First-principles data

| Crystal | Symmetry | Case | Functional | Remark | Result |
|---|---|---|---|---|---|
| Si3GeSn2 | P3m1 | As substituting for Sn (site 1 of 4), 1 in 12 | HSE | - | density of states N(E) averaged over approximately E_F ± 0.4 eV 0.159 states/eV per atom |
| (11-20) HgZn3STe3 surface | P3m1 | t_film = 8.5 Å | SevenNet-0 (machine-learned potential) | - | surface energy per unit area 0.06 J/m^2 |
| SrW6S8 | R-3 | - | GGA-PBEsol | - | ΔE_f -0.79 eV/atom |
| YbLuO2Cl2 | P2/m | - | r2SCAN+D3(BJ) | - | average electron effective mass 1.30 m0 |
| (11-20) Sc4InGeC2 surface | P-6m2 | t_film = 8.2 Å | LDA | doubtful: it includes the strain energy of another functional's geometry | surface energy per unit area 1.60 J/m^2 |
| (100) LaIrSbO surface | P4/nmm | t_film = 12.6 Å | SevenNet-l3i5 (machine-learned potential) | - | surface energy per unit area 0.75 J/m^2 |
| NaIn2GaF6 | Fm-3m | - | r2SCANh | - | calculated largest gap near E_F 4.083 eV; calculated electronic gap between occupied and empty levels 4.083 eV |
| CaTaAs2 | R-3m | P substituting for As, 1 in 14 | GGA-PBEsol | - | density of states N(E) averaged over approximately E_F ± 0.4 eV 0.435 states/eV per atom |
| Ba2Au5As3 | C222 | zinc substitutional on gold (Zn_Au) (site 4 of 4), 1 out of 15 | optB88-vdW | doubtful: it includes the strain energy of another functional's geometry | substitutional energy -0.16 eV |
| Ta2BSe2 | R-3m | nanosheet, N = 3 layers | rev-vdW-DF2 | - | density of states N(E) averaged over approximately E_F ± 0.2 eV 0.343 states/eV per atom |
| Ca4MgS5 | Immm | neutral vacancy on the calcium sublattice (V_Ca) (site 2 of 2), supercell of 30 atoms | DD-r2SCANH | - | calculated electronic gap between occupied and empty levels 0.000 eV |
| (100) Al5P2As3 surface | C2 | t_film = 13.3 Å | r2SCAN+D4 | - | surface energy per unit area 1.80 J/m^2 |